{"compound": "W3Se5Te", "space_group": "Cm", "method": "rev-vdW-DF2", "directionally averaged hole effective mass (harmonic mean) [m0]": 0.990}
{"compound": "(100) BaSr2Pd2 surface", "space_group": "Cmc2_1", "system": "6.7 Å thick film", "method": "PBEsol", "E_surf [J/m²]": 0.64}
{"compound": "paramontroseite VO2", "space_group": "Pnma", "system": "Hf substituting for V, 1 in 8", "method": "r2SCAN", "cell parameter a [Å]": 9.451, "length of lattice vector b [Å]": 2.914, "c lattice constant [Å]": 4.835, "average bond length at the dopant site (6 nearest neighbors) [Å]": 2.057, "change in cell volume per atom [%]": 5.171}
{"compound": "Ti8C3N2", "space_group": "C2/m", "method": "r2SCAN+rVV10+SOC", "electronic density of states near the Fermi level (within about 0.4 eV) [states/eV per atom]": 0.461}
{"compound": "Sn2Te", "space_group": "P2_1/m", "method": "optB88-vdW", "atomic volume [A^3/atom]": 38.5}
{"compound": "Zr2V3Ru", "space_group": "P63/mmc", "method": "PBEsol", "heat of formation [eV atom⁻¹]": -0.26}
{"compound": "Sr2AuGe3", "space_group": "Fmmm", "system": "neutral V_Ge defect (site 2 of 2), 24-atom supercell, elemental reference states", "method": "rMS-RPBEl", "remark": "doubtful: it includes the strain energy of another functional's geometry", "E_f [eV]": 1.39}
{"compound": "TiSe", "space_group": "Cmme", "method": "rev-vdW-DF2", "remark": "doubtful: it relaxed to a cell whose proportions differ from the given one's by over 8%", "electronic density of states near the Fermi level (within about 0.4 eV) [states/eV per atom]": 0.714}
{"compound": "Ga5AlP5As", "space_group": "P3m1", "method": "HSE06", "calculated largest eigenvalue gap in the neighborhood of the Fermi level [eV]": 1.861, "calculated electronic gap between occupied and empty levels [eV]": 1.861}
{"compound": "BaCuSi", "space_group": "P4/nmm", "method": "r2SCAN", "electronic density of states near the Fermi level (within about 0.2 eV) [states/eV per atom]": 0.482}
{"compound": "U4O8Br3Cl", "system": "atomically thin sheet", "method": "HSE06", "maximum site-projected spin moment [μ_B]": 1.057}
{"compound": "K2LiScCl6", "space_group": "I4/m", "method": "PBEsol", "remark": "without LO-TO splitting", "top zone-centre optical mode [cm^-1]": 309}
{"compound": "TaMo4", "space_group": "I4/mmm", "system": "Nb_Mo defect (8-fold site), substitution level 1/20", "method": "PBEsol", "substitution energy [eV]": -0.29}
{"compound": "Sc2TeSe", "space_group": "R3m", "system": "S_Te defect, substitution level 1/7", "method": "r2SCAN+SOC", "electronic density of states near the Fermi level (within about 0.4 eV) [states/eV per atom]": 0.472}
{"compound": "SrSc2In3", "space_group": "P4/mmm", "system": "neutral V_Sc defect, 24-atom supercell, elemental reference states", "method": "PET-MAD-S 1.6 (machine-learned potential)", "E_f [eV]": 0.96}
{"compound": "(010) In2PSb surface", "space_group": "Cm", "system": "8.8 Å thick film", "method": "HSE06", "VBM depth below vacuum [eV]": 5.24}